Relaxed structures from a DFT study of P on C's site next to Ti on Si's site in SiC (P63mc); 4H polytype, on the C site with 4 Si at 1.89 Å and the Si site with 4 C at 1.88 to 1.89 Å

They can include metastable forms, forms that only their symmetry keeps from distorting, and reference structures, such as a clean host or a free molecule. Many lattices were held, and may come from another functional. Learned potentials proposed many of the starting structures, and made any amorphous part.

A supercell with the defect (79 C, 1 P, 79 Si and 1 Ti atoms, charge +1), relaxed in r2SCAN:
160
Lattice="-6.1558 10.6622 0 7.6948 -2.6655 -10.0772 -12.3116 -5.3311 0" pbc="T T T"
Si 1.516 -2.662 -10.076
Si -1.535 -2.642 -10.075
Si -3.078 -0.005 -10.075
P -10.773 2.668 -8.408
C -6.183 -5.288 -8.191
C -3.047 -5.282 -8.19
C -7.696 -2.664 -8.19
C -4.619 -2.661 -8.191
C 1.515 -2.66 -8.185
C 4.559 -2.664 -8.194
C -1.534 -2.64 -8.184
C -9.21 -0.041 -8.191
C -6.151 0 -8.19
C -3.076 -0.004 -8.183
C 0.002 0.007 -8.185
C 3.072 0.001 -8.184
C -1.541 2.644 -8.185
C -7.636 2.671 -8.189
C -4.594 2.665 -8.19
C 1.538 2.665 -8.184
C -6.155 5.335 -8.189
C -3.084 5.328 -8.192
C -0.028 5.283 -8.194
Si -0.011 -3.55 -7.557
Si -6.171 -3.527 -7.555
Si -3.065 -3.516 -7.559
Si -7.678 -0.91 -7.556
Si -4.616 -0.889 -7.561
Si 1.529 -0.883 -7.552
Si 4.608 -0.885 -7.556
Si -6.114 1.776 -7.556
Si -3.074 1.768 -7.555
Si 0.002 1.773 -7.551
Si 3.078 1.779 -7.559
Si -4.619 4.441 -7.559
Si -1.562 4.41 -7.562
Si 1.538 4.437 -7.555
Si -7.684 4.45 -7.55
Si -3.12 7.106 -7.562
Si -4.615 -6.027 -7.518
Si -1.531 -0.874 -7.548
Si -9.067 1.687 -7.516
Si -0.169 7.012 -7.52
C -7.69 -6.222 -5.666
C -9.232 -3.551 -5.665
C -6.16 -3.549 -5.661
C -3.083 -3.548 -5.667
C -10.774 -0.879 -5.666
C -7.694 -0.89 -5.662
C -4.623 -0.89 -5.669
C -12.332 1.767 -5.654
C -9.214 1.771 -5.651
C -6.149 1.778 -5.661
C -3.079 1.776 -5.662
C -7.696 4.444 -5.659
C -4.619 4.442 -5.663
C -1.544 4.442 -5.671
C -10.772 4.465 -5.653
C -6.161 7.108 -5.664
C -3.083 7.107 -5.671
C -1.534 -0.881 -5.64
C 1.533 -0.884 -5.643
C 0.001 1.775 -5.642
Si -9.223 -5.33 -5.052
Si -10.767 -2.653 -5.051
Si -3.091 -0.002 -5.05
Si -10.773 2.667 -5.064
Si -1.545 2.673 -5.051
Si -4.616 7.99 -5.052
Si -6.161 -5.322 -5.029
Si -7.695 -2.663 -5.034
Si -4.621 -2.663 -5.038
Si -1.546 -2.67 -5.049
Si -9.229 -0.006 -5.029
Si -6.157 0.001 -5.038
Si 0.001 0.004 -5.007
Si -7.68 2.671 -5.027
Si -4.615 2.667 -5.036
Si -9.226 5.34 -5.03
Si -6.155 5.332 -5.038
Si -3.082 5.331 -5.043
Si -0.006 5.322 -5.032
Si -1.551 7.999 -5.031
C -9.203 -5.338 -3.171
C -4.621 -2.667 -3.15
C -10.763 -2.634 -3.17
C -6.166 -0.001 -3.152
C -3.11 -0.009 -3.17
C -10.774 2.664 -3.17
C -1.545 2.692 -3.171
C -3.076 5.333 -3.157
C -7.717 7.975 -3.169
C -4.597 7.979 -3.171
C -7.695 -2.664 -3.146
C -12.314 0 -3.149
C -9.233 0.008 -3.149
C -13.85 2.666 -3.149
C -7.692 2.669 -3.146
C -4.618 2.667 -3.147
C -12.304 5.331 -3.149
C -9.235 5.325 -3.15
C -6.155 5.331 -3.148
C 0 0.002 -3.03
Si -10.665 -4.38 -2.555
Si -1.645 0.947 -2.557
Si -6.156 8.766 -2.557
Si -7.672 -4.44 -2.514
Si -12.311 -1.771 -2.521
Si -9.22 -1.757 -2.513
Si -6.157 -1.775 -2.516
Si -3.087 -1.782 -2.523
Si -13.851 0.888 -2.518
Si -10.774 0.892 -2.523
Si -7.697 0.894 -2.516
Si -4.641 0.891 -2.516
Si -9.237 3.548 -2.522
Si -15.383 3.552 -2.521
Si -12.306 3.552 -2.522
Si -6.156 3.556 -2.513
Si -3.088 3.568 -2.517
Si -10.767 6.218 -2.517
Si -7.701 6.199 -2.515
Si -4.609 6.205 -2.518
C -10.593 -4.339 -0.68
Ti 0.001 0 -0.722
C -1.713 0.986 -0.682
C -6.158 8.686 -0.681
C -12.31 -1.777 -0.627
C -6.155 -1.773 -0.623
C -9.214 -1.74 -0.621
C -13.85 0.89 -0.626
C -10.776 0.89 -0.627
C -7.701 0.901 -0.625
C -4.656 0.888 -0.624
C -9.24 3.542 -0.627
C -15.387 3.556 -0.627
C -12.305 3.553 -0.626
C -6.158 3.555 -0.621
C -3.092 3.576 -0.625
C -13.809 6.221 -0.623
C -10.759 6.217 -0.624
C -7.711 6.186 -0.623
C -4.604 6.198 -0.626
C -9.235 8.884 -0.629
Si -7.689 -2.661 -0.001
Si -10.745 -2.623 -0.003
Si -15.388 0.002 0
Si -12.312 0.006 -0.004
Si -3.129 0 -0.006
Si -13.843 2.665 -0.003
Si -7.696 2.67 0
Si -4.625 2.667 0
Si -1.56 2.702 -0.003
Si -15.338 5.335 -0.003
Si -12.288 5.329 -0.001
Si -9.238 5.31 0.001
Si -6.156 5.327 0.001
Si -10.778 7.993 -0.003
Si -7.72 7.953 -0.006
Si -4.595 7.962 -0.003
